Calculated properties

r2SCAN+rVV10 predicts that the (001) face of chalcopyrite cadmium germanium arsenide (outermost layer a half-occupied layer of As, subsurface CdGe) has a direction-averaged surface stress (tensile positive) of 1.1 N/m.

r2SCAN with HSE06 band edges gives Bi_Pd in ZrPdBi₂O₆ (C2, monoclinic) (in the growth that favours it most) (remark: further charges may be stable) a formation energy with the Fermi level at midgap of 0.98 eV.

r²SCAN predicts that the (101) face of MoSi2-type Ni₂Ta (outermost layer Ni, subsurface Ta) has a change in distance of the outermost Ni atoms from the slab midplane on relaxation of -0.16 Å.

r²SCAN gives the (010) face of MnBaO₂Se (Cmcm, orthorhombic) (outermost layer Se, subsurface Ba) an energy of occupied surface states above the valence band maximum of 0.23 eV and a direction-averaged surface stress (tensile positive) of 1.0 N/m.

r2SCAN+rVV10 predicts that InSe₂H (Pc, monoclinic) has an E above hull of 4 meV per atom, an atomization energy per atom of 3.02 eV atom⁻¹ and a mass per unit volume of 4.68 g/cm3.

r²SCAN predicts that the (111) surface of Pd2HfIn (Fm-3m) (ending in Pd over Hf) has a work function of 4.33 eV.

r2SCAN+U gives V₆Fe₄Mn₃O₂₄ (P1̄, triclinic) a V–O nearest-neighbor distance of 1.64 Å, a Fe–O nearest-neighbor distance of 1.89 Å and a Mn–O nearest-neighbor distance of 2.06 Å.

r²SCAN predicts that the (101) surface of Sr2Sn (Pnma) (ending in Sn over Sr) has an unoccupied surface-state position below the conduction band edge of 0.14 eV and a direction-averaged surface stress (tensile positive) of 0.0 N/m.

r²SCAN predicts that the (131) face of Pt₂Fe (Cmcm, orthorhombic) (outermost layer Pt2Fe, subsurface Pt2Fe) has a direction-averaged surface stress (tensile positive) of 3.2 N/m.

r2SCAN with HSE06 band edges predicts that V_Nb in Nb₆Mg₃O₁₁ (P3̄m1, trigonal) (in the growth that favours it most) has a formation energy with the Fermi level at midgap of 3.21 eV.

r2SCAN+rVV10 with HSE06 band edges gives S on O's site in V2O5 (Pnma) (site 4c at 0.29 0.25 0.88) (remark: further charges may be stable) a zero-phonon line for electron capture in charge state +1 of 1.80 eV, a Franck–Condon shift for electron capture at charge +1 of 0.94 eV, a mean phonon energy Eph for capture of an electron by the +1 charge state of 59 meV, a lower bound on the Huang–Rhys factor S for electron capture in charge state +1 of 16.0, a classical electron capture barrier for charge state +1 of 0.20 eV and a peak emission energy Eem for electron capture at charge +1 (if radiative) of 0.86 eV.

r²SCAN predicts that the (100) surface of Sr2WO5 (Pnma) (ending in half a plane of O over Sr) has a direction-averaged surface stress (tensile positive) of -0.1 N/m.

HSE06 gives a V_Hf-Hᵢ pair in monoclinic hafnia (remark: the host may rearrange around v_Hf–H_i(+1); v_Hf(+1) can rearrange into a lower defect; the host may rearrange around v_Hf(+1); a lower state of v_Hf(+1) may be missing) a complex binding energy for Fermi level at the host's own trapped hole's level (positive means attraction) of 0.20 eV.

r2SCAN+rVV10 predicts that the (201̄) face of Ta₂Te₃ (C2/m, monoclinic) (outermost layer Te, subsurface Te and Te) has a cleavage energy Ecl of 22.8 meV/Å² and a direction-averaged surface stress (tensile positive) of 0.2 N/m.

HSE06 gives C_O in cristobalite-type boron phosphate an E(-/2-) - E_VBM of 7.37 eV and an E_CBM - E(-/2-) of 2.15 eV.

r²SCAN predicts that the (110) face of Fe₈Ba₆S₁₅ (I4/m, tetragonal) (outermost layer a half-occupied layer of Ba₂S, subsurface S, from the bulk band edges) has a CBM depth below vacuum of 3.09 eV.

r²SCAN gives a configurationally random alloy of Gd₀.₂₅Y₀.₇₅NbO₄ (C2/c, monoclinic) an enthalpy of mixing of 0.5 meV per atom, a regular solution parameter Ω of 0.017 eV per shared site, a mass per unit volume of 5.86 g/cm3 and a relative volume deviation from Vegard's law of 0.0 %.

r2SCAN+rVV10 predicts that the (10-11) surface of Bi8Se3 (R-3m) (ending in Se over Bi, Bi and Bi) has a direction-averaged surface stress (tensile positive) of 0.8 N/m.

HSE06 predicts that the (100) surface of Li3PO4 (Pnma) (ending in Li2O2 over PO, from the bulk band edges) has a CBM depth below vacuum of -0.47 eV.

HSE06 predicts that Mg on Ga's site in chalcopyrite CuGaTe2 (I-42d) has an E(0/-) - E_VBM of 0.03 eV and an E_CBM - E(0/-) of 1.37 eV.

r²SCAN gives the (110) face of Mg₂₄Er₅ (I4̄3m, cubic) (outermost layer 2 Mg, subsurface ErMg₂) a work function of 3.49 eV.

r²SCAN predicts that the (001) face of Ga₄Co₃Fe (P4/mmm, tetragonal) (outermost layer a half-occupied layer of Fe, subsurface Ga) has a change in distance of the outermost Fe atoms from the slab midplane on relaxation of -0.18 Å.

r²SCAN predicts that the (001) face of PtEuAs (I4₁md, tetragonal) (outermost layer Pt, subsurface Eu) has a work function of 3.92 eV.

r2SCAN with HSE06 band edges gives C_O in Na₃SbO₃ (I4̄3m, cubic) an E(0/-) - E_VBM of 3.03 eV, an E_CBM - E(0/-) of 1.05 eV, an E(-/2-) - E_VBM of 3.72 eV and an E_CBM - E(-/2-) of 0.37 eV.